| compound | symmetry | theory | result |
|---|---|---|---|
| C17H13AgClN3O4S | P-1 | r²SCAN+rVV10 | electron density of states mass 2.3 m_e; effective density of conduction states at 300 K 8.9e+19 per cm³; distance to the next conduction band 0.39 eV; hole mass 18 m_e; hole density of states mass 11 m_e; effective density of valence states at 300 K 9.3e+20 per cm³ |
| Rb3TaCl2F6 | C2/m | DFT-r2SCAN | electron density of states mass 13 m_e; effective density of conduction states at 300 K 1.2e+21 per cm³; distance to the next conduction band 0.02 eV; hole mass 7.5 m_e; hole density of states mass 6.4 m_e; effective density of valence states at 300 K 4.1e+20 per cm³ |
| MgMnSe2 | R3m | r²SCAN+rVV10 | electron density of states mass 4.2 m_e; effective density of conduction states at 300 K 2.1e+20 per cm³; distance to the next conduction band of its spin 0.08 eV; hole mass 1.2 m_e; hole density of states mass 4.7 m_e; effective density of valence states at 300 K 2.5e+20 per cm³ |
| Rb2Ag2PuTe4 | C2/m | r²SCAN+rVV10 | electron density of states mass 5.6 m_e; effective density of conduction states at 300 K 3.3e+20 per cm³; distance to the next conduction band of its spin 0.00 eV; hole mass 1.1 m_e; hole density of states mass 1.9 m_e; effective density of valence states at 300 K 6.7e+19 per cm³ |
| C7H12N6 | P-1 | r²SCAN+rVV10 | electron density of states mass 8.5 m_e; effective density of conduction states at 300 K 6.2e+20 per cm³; distance to the next conduction band 0.16 eV; hole mass 5.0 m_e; hole density of states mass 5.5 m_e; effective density of valence states at 300 K 3.2e+20 per cm³ |
| Tl3Zn2F7 | I4/mmm | DFT-r2SCAN | electron density of states mass 2.3 m_e; effective density of conduction states at 300 K 8.5e+19 per cm³; distance to the next conduction band 0.05 eV; hole mass 2.0 m_e; hole density of states mass 4.5 m_e; effective density of valence states at 300 K 2.4e+20 per cm³ |
| KHI | R3m | r²SCAN+rVV10 | electron density of states mass 0.67 m_e; effective density of conduction states at 300 K 1.4e+19 per cm³; distance to the next conduction band 0.75 eV; hole mass 2.3 m_e; hole density of states mass 4.2 m_e; effective density of valence states at 300 K 2.1e+20 per cm³ |
| Al2Se3 (aluminum selenide) | Cc | r²SCAN+rVV10 | electron density of states mass 0.45 m_e; effective density of conduction states at 300 K 7.7e+18 per cm³; distance to the next conduction band 0.52 eV; hole mass 1.6 m_e; hole density of states mass 3.9 m_e; effective density of valence states at 300 K 1.9e+20 per cm³ |
| Li2PbBeO4 | I-4 | DFT-r2SCAN | electron density of states mass 0.47 m_e; effective density of conduction states at 300 K 8.2e+18 per cm³; distance to the next conduction band 4.64 eV; hole mass 2.9 m_e; hole density of states mass 5.9 m_e; effective density of valence states at 300 K 3.6e+20 per cm³ |
| CsOH (cesium hydroxide) | P2_1/m | r²SCAN+rVV10 | electron density of states mass 0.39 m_e; effective density of conduction states at 300 K 6.1e+18 per cm³; distance to the next conduction band 0.30 eV; hole mass 2.4 m_e; hole density of states mass 5.1 m_e; effective density of valence states at 300 K 2.9e+20 per cm³ |
| YMo2SbO9 | C2/c | DFT-r2SCAN | electron density of states mass 3.4 m_e; effective density of conduction states at 300 K 1.5e+20 per cm³; distance to the next conduction band 0.03 eV; hole mass 14 m_e; hole density of states mass 9.1 m_e; effective density of valence states at 300 K 6.9e+20 per cm³ |
| ordered Mg0.5Hg0.5Te | P3m1 | r²SCAN+rVV10 | electron density of states mass 0.88 m_e; effective density of conduction states at 300 K 2.1e+19 per cm³; distance to the next conduction band 2.27 eV; hole mass 1.3 m_e; hole density of states mass 3.7 m_e; effective density of valence states at 300 K 1.8e+20 per cm³ |
| CPO2NF2 | I-4 | r²SCAN+rVV10 | electron density of states mass 9.3 m_e; effective density of conduction states at 300 K 7.2e+20 per cm³; distance to the next conduction band 0.00 eV; hole mass 19 m_e; hole density of states mass 17 m_e; effective density of valence states at 300 K 1.8e+21 per cm³ |
| KTaVO5 | C2/c | r²SCAN+U | electron density of states mass 3.8 m_e; effective density of conduction states at 300 K 1.8e+20 per cm³; distance to the next conduction band of its spin 0.00 eV; hole mass 7.0 m_e; hole density of states mass 11 m_e; effective density of valence states at 300 K 9.1e+20 per cm³ |
| beta-lithium ammonium sulfate | Pna2_1 | DFT-r2SCAN | electron density of states mass 0.60 m_e; effective density of conduction states at 300 K 1.2e+19 per cm³; distance to the next conduction band 1.40 eV; hole mass 13 m_e; hole density of states mass 10 m_e; effective density of valence states at 300 K 7.9e+20 per cm³ |
| Tutton salt Rb2Cu(SO4)2·6H2O | - | DFT-r2SCAN | electron density of states mass 14 m_e; effective density of conduction states at 300 K 1.3e+21 per cm³; distance to the next conduction band of its spin 0.00 eV; distance to the conduction bottom of the other spin 3.06 eV; hole density of states mass 13 m_e; effective density of valence states at 300 K 1.2e+21 per cm³ |
| Y6O5F8 | P1 | DFT-r2SCAN | electron density of states mass 0.87 m_e; effective density of conduction states at 300 K 2.1e+19 per cm³; distance to the next conduction band 0.40 eV; hole mass 2.2 m_e; hole density of states mass 8.6 m_e; effective density of valence states at 300 K 6.3e+20 per cm³ |
| Cs2Mg3Br8 | C2/m | r²SCAN+rVV10 | electron density of states mass 0.39 m_e; effective density of conduction states at 300 K 6.2e+18 per cm³; distance to the next conduction band 1.41 eV; hole mass 3.2 m_e; hole density of states mass 5.4 m_e; effective density of valence states at 300 K 3.2e+20 per cm³ |
| BaGaThN3 | P2_1/m | DFT-r2SCAN | electron density of states mass 0.38 m_e; effective density of conduction states at 300 K 5.8e+18 per cm³; distance to the next conduction band 0.21 eV; hole mass 1.1 m_e; hole density of states mass 2.5 m_e; effective density of valence states at 300 K 1e+20 per cm³ |
| RbBrF6 | R-3 | DFT-r2SCAN | electron density of states mass 17 m_e; effective density of conduction states at 300 K 1.8e+21 per cm³; distance to the next conduction band 0.00 eV; hole mass 13 m_e; hole density of states mass 17 m_e; effective density of valence states at 300 K 1.7e+21 per cm³ |
| Sr3GaHO4 | I4/mcm | DFT-r2SCAN | electron density of states mass 2.1 m_e; effective density of conduction states at 300 K 7.4e+19 per cm³; distance to the next conduction band 0.38 eV; hole mass 1.4 m_e; hole density of states mass 1.3 m_e; effective density of valence states at 300 K 3.6e+19 per cm³ |
| CsTlMn2Cl6 | C2/c | r²SCAN+U+rVV10 | electron density of states mass 3.0 m_e; effective density of conduction states at 300 K 1.3e+20 per cm³; distance to the next conduction band of its spin 0.03 eV; hole mass 6.1 m_e; hole density of states mass 6.3 m_e; effective density of valence states at 300 K 4e+20 per cm³ |
| Rb3K3Te2S4 | P-62m | r²SCAN+rVV10 | electron density of states mass 2.7 m_e; effective density of conduction states at 300 K 1.1e+20 per cm³; distance to the next conduction band 0.71 eV; hole mass 1.6 m_e; hole density of states mass 4.0 m_e; effective density of valence states at 300 K 2e+20 per cm³ |
| LuCoH3 | Cmcm | DFT-r2SCAN | electron density of states mass 1.0 m_e; effective density of conduction states at 300 K 2.6e+19 per cm³; distance to the next conduction band of its spin 0.00 eV; hole mass 1.9 m_e; hole density of states mass 3.2 m_e; effective density of valence states at 300 K 1.4e+20 per cm³ |